{"formula": "hydrogen-passivated (2×1) reconstruction of the silicon (001) surface, outside the reaction site", "case": "reaction Si3H8(g) → Si2H5* + SiH3* (dissociative adsorption) at neighbouring atoms of two dimers in one row (bare Si and bare Si), in-plane supercell area 2.36 nm²", "xc": "transition-state theory on RPBE//r2SCAN+rVV10", "remark": "r2SCAN+rVV10 missed its lab check on barriers", "log₁₀ of the rate of crossing the barrier from the gas, per free site, in s⁻¹, at p = 1 Torr and T = 400 °C": -3.8, "log₁₀ of the rate of crossing the barrier from the gas, per free site, in s⁻¹, at p = 1 Torr and T = 600 °C": -2.7, "log₁₀ of the rate of crossing the barrier from the gas, per free site, in s⁻¹, at p = 1 Torr and T = 800 °C": -1.9, "log₁₀ of the rate of crossing the barrier from the gas, per free site, in s⁻¹, at p = 1 Torr and T = 1000 °C": -1.4}
{"formula": "a-SiO2 surface, OH coverage 4.1 nm⁻²", "case": "etch step (*O)3SiF + HF(g) → (*O)2SiF2 + *OH (HF breaking the Si-O back bond, with a neighbouring group of the surface as the proton's relay), Si site, starting bonds (Å): F 1.59, O 1.60, O 1.63, O 1.63, cell 1.45 nm²", "xc": "transition-state theory on ωB97M-V//r2SCAN+rVV10", "remark": "r2SCAN+rVV10 missed its lab check on barriers; one patch of a glass that a learned potential made; one site of one small amorphous model; the reference surface relaxed to a lower form; the surface is metastable, as it has a lower form", "log10 of the rate per vacant site in s⁻¹ for barrier crossing from the gas phase, 1 Torr and 25 °C": -17.0, "log10 of the rate per vacant site in s⁻¹ for barrier crossing from the gas phase, 1 Torr and 250 °C": -9.0, "log10 of the rate per vacant site in s⁻¹ for barrier crossing from the gas phase, 1 Torr and 600 °C": -4.7, "log10 of the surface reaction rate constant in s⁻¹ at 25 °C, from the adsorbed state": -16.1, "log10 of the surface reaction rate constant in s⁻¹ at 250 °C, from the adsorbed state": -4.0, "log10 of the surface reaction rate constant in s⁻¹ at 600 °C, from the adsorbed state": 2.4}
{"formula": "Si0.5Ge0.5(100)-(2×1), with one H on each dimer atom", "case": "etch step (*GeH)(*Si)2SiF + HF(g) → (*GeH)(*Si)SiF2 + *SiH (HF breaking the Si-Si back bond), at the Si that starts bonded to F at 1.62, Si at 2.35, Si at 2.36 and Ge at 2.46 Å, whose 2.36 Å bond breaks, 1.22 nm² cell", "xc": "transition-state theory on r2SCAN+rVV10", "remark": "this method missed its lab check on barriers; one random arrangement of the alloy", "base-10 logarithm of the reaction rate in s⁻¹ per unoccupied site, starting from the gaseous reactant at 1 Torr and 25 °C": -14.6, "base-10 logarithm of the reaction rate in s⁻¹ per unoccupied site, starting from the gaseous reactant at 1 Torr and 250 °C": -7.0, "base-10 logarithm of the reaction rate in s⁻¹ per unoccupied site, starting from the gaseous reactant at 1 Torr and 600 °C": -2.9, "log10 k (k in s⁻¹, reaction from the adsorbed state, 25 °C)": -11.0, "log10 k (k in s⁻¹, reaction from the adsorbed state, 250 °C)": -1.0, "log10 k (k in s⁻¹, reaction from the adsorbed state, 600 °C)": 4.4}